DFT results

At the r2SCAN level, NbRuPdPt (Pmmm) shows a bare Drude plasma energy of 4.70 eV, a minimum Drude plasma frequency over polarization directions of 4.12 eV, a lowest plasmon frequency of 9.17 eV, an opaque-surface solar absorptance α_sol of 35 %, a visible light transmittance of a 10 nm film of 9 % and a hyperbolic window width of 0.00 eV.
At the r2SCAN level, Ca2Ni3IrGa4 (P-4m2) shows a bare Drude plasma energy of 4.21 eV, a minimum Drude plasma frequency over polarization directions of 3.51 eV, a lowest plasmon frequency of 13.83 eV, a LSPR quality factor −ε′/ε″ (λ = 633 nm) of 0.68, an opaque-surface solar absorptance α_sol of 33 % and a visible light transmittance of a 10 nm film of 30 %.
At the r2SCAN+rVV10 level, InSb2Se (P21/m) shows a bare Drude plasma energy of 3.19 eV, a minimum Drude plasma frequency over polarization directions of 1.13 eV, a lowest plasmon frequency of 15.25 eV, an opaque-surface solar absorptance α_sol of 44 %, a visible light transmittance of a 10 nm film of 17 % and a hyperbolic window width of 0.16 eV.
At the r2SCAN level, La3Ga4Ge4 (Immm) shows a bare Drude plasma energy of 3.94 eV, a minimum Drude plasma frequency over polarization directions of 3.67 eV, a lowest plasmon frequency of 13.61 eV, a LSPR quality factor −ε′/ε″ (λ = 633 nm) of 0.33, an opaque-surface solar absorptance α_sol of 37 % and a visible light transmittance of a 10 nm film of 24 %.